| Crystal | Symmetry | Case | Method | Remark | Result |
|---|---|---|---|---|---|
| Nb4N3 | I4/mmm | Cu migration by the interstitial mechanism | PBEsol on r2SCAN geometries | not checked against measurements; a lower path may be missing | activation energy for migration within the (001) plane 3.89 eV; upper bound on the 3D migration barrier 5.47 eV; dissolution energy of Cu at the rate-limiting saddle point (reference: bulk copper) 6.63 eV |
| dimolybdenum nitride | I41/amd, no. 141 | Ti hopping between interstitial positions | PBEsol on r2SCAN geometries | not checked against measurements; the host's order may not be its lowest; the perfect host can distort, which makes this less sure; a lower, rearranged form of the interstitial may be missing; a lower path may be missing | migration barrier E_m (∥ [100]) 0.35 eV; barrier to long-range 3D migration 0.53 eV; dissolution energy of Ti at the rate-limiting saddle point (reference: bulk titanium) 4.96 eV |
| theta-tantalum nitride | P-6m2, no. 187 | H hopping between interstitial positions, path: the lowest for long-range travel along one line | r2SCAN | a doubtful electronic state; not checked against measurements | migration energy 1.82 eV; pressure derivative of the migration barrier, dE_m/dP -0.1 Å^3; strain derivative of the migration barrier for biaxial strain in the (001) plane (tensile positive) 91 meV/%; minimum strain derivative of the migration barrier over orientations, uniaxial stress along [100] (tensile strain positive) -3 meV/%; maximum strain derivative of the migration barrier over orientations, uniaxial stress along [100] (tensile strain positive) 50 meV/% |
| diamond cubic Si | Fd-3m | N migration by the vacancy mechanism, path: the lowest for long-range travel, on Si's site, paired with a vacancy of Si, charge -1 | HSE06 | - | migration energy 3.03 eV |
| copper | Fm-3m, no. 225 | Al diffusing by the vacancy mechanism, Cu-site substitutional–vacancy pair, vacancy also on the Cu site | optB86b-vdW on r2SCAN geometries | not checked against measurements | barrier to long-range 3D migration 0.71 eV; energy of the highest solute–vacancy exchange transition state above the lowest-energy solute–vacancy pair 0.56 eV; E_b(solute–vacancy), with E_b > 0 for attraction 0.07 eV |
| Al surface vacancy on Al-terminated D0_22-Al3Ta(101) | - | unreconstructed surface, lowest-energy termination | PBEsol | the same calculation in r2SCAN missed its lab check on pure metals' adatoms; this ideal face wouldn't be stable in equilibrium | migration energy E_m for motion along [010] 0.80 eV; activation energy for diffusion along [010] (formation + migration), stoichiometric crystal at 300 °C 1.14 eV; migration energy barrier transverse to [010] 1.03 eV; Q_⊥ (E_f + E_m) for diffusion perpendicular to [010], stoichiometric crystal at 300 °C 1.37 eV |
| Cu3Al | Pmmn | Cu on Al's site paired with one Al vacancy, with the a axis shorter than b | RPBE | the same calculation in r2SCAN missed its lab check on diffusion in compounds; its lowest form is Cu vacancy plus 2 × Cu on Al's site; a lower path may exist | migration barrier along c 0.86 eV; E_a of diffusion along [001], formation energy included, stoichiometric material at 300 °C 2.33 eV; diffusion barrier along [001] with the lowest metastable state along the pathway as the energy zero 0.75 eV; activated-state energy for defect transport in the c direction, measured from the unreconstructed structure 0.76 eV |
| zirconium trialuminide | I4/mmm, no. 139 | Al interstitial, ZrAl3 prototype, tI16 | r2SCAN | this method missed its lab check on diffusion in compounds | in-plane migration energy E_m (⊥ c) 0.63 eV; basal-plane diffusion activation energy Q, E_f + E_m, stoichiometric composition at 300 °C 2.90 eV |
| Mo | Im-3m | Ge migration by the vacancy mechanism, path: the lowest for long-range travel, on Mo's site, paired with a vacancy of Mo | RPBE | - | migration energy 1.41 eV |
| the Si vacancy on Si/Ti-terminated FeB-type TiSi(110) | - | ideal cut | RPBE | the same calculation in r2SCAN missed its lab check on pure metals' adatoms; a lower path may exist; uses lower magnetic states in which it wasn't relaxed; another, rearranged cut of this plane is lower; this ideal face wouldn't be stable in equilibrium; the path runs obliquely to this direction | migration energy E_m for motion along [001] 1.53 eV; activation energy for diffusion along [001] (formation + migration), stoichiometric crystal at 300 °C 3.15 eV; migration energy barrier transverse to [001] 1.53 eV; Q_⊥ (E_f + E_m) for diffusion perpendicular to [001], stoichiometric crystal at 300 °C 3.15 eV |
| WSi2 | I4/mmm | La migration by the vacancy mechanism, on Si's site, paired with a vacancy of Si | RPBE on r2SCAN geometries | not checked against measurements; an upper bound; activation energies built on it missed their lab check | activation energy for migration within the (001) plane 2.00 eV; upper bound on the 3D migration barrier 3.01 eV |
| periclase (magnesium oxide) | - | Ga hopping between interstitial positions, path: the lowest for long-range travel, charge +1 | HSE06 | not checked against measurements | migration energy 1.32 eV |
| V2AlC | P63/mmc | Si migration by the interstitial mechanism | PBEsol on r2SCAN geometries | not checked against measurements | activation energy for migration within the (001) plane 0.35 eV; upper bound on the 3D migration barrier 5.40 eV; dissolution energy of Si at the rate-limiting saddle point (reference: bulk silicon) 3.21 eV |
| NiAl | Pm-3m | Mg migration by the vacancy mechanism, on Al's site, paired with a vacancy of Al | r2SCAN | not checked against measurements; an upper bound; activation energies built on it missed their lab check | barrier to long-range 3D migration 2.15 eV; energy of the highest solute–vacancy exchange transition state above the lowest-energy solute–vacancy pair 1.68 eV |
| niobium monocarbide | Fm-3m, no. 225 | Mo diffusing by the vacancy mechanism, Nb-site substitutional–vacancy pair, vacancy also on the Nb site | optB86b-vdW on r2SCAN geometries | not checked against measurements; activation energies built on it missed their lab check | barrier to long-range 3D migration 4.72 eV; energy of the highest solute–vacancy exchange transition state above the lowest-energy solute–vacancy pair 4.45 eV |
| diffusion of the Al self-interstitial along the coincidence interface of NiAl(110) with two sheets of graphene | - | 9:20 surface unit cell match, twist angle 30°, graphene strain 0.8% and -1.2% | rev-vdW-DF2 | the same calculation in r2SCAN missed its lab check; an idealized interface | ΔE_m ([001]) 0.67 eV; ΔE_m ([1-10]) 0.76 eV |